Nd<sub>5</sub>Al<sub>3</sub>Ti<sub>3</sub>O<sub>18</sub> (C2/m) / DFT-HSE06 / volume: 11.3 A^3/atom